DFT results

* H2IrSnSr (#194): r2SCAN meta-GGA volume 16.5 Å³ per atom
* CsInI2 (P21/c): r2SCAN+rVV10 volume 45.5 Å³ per atom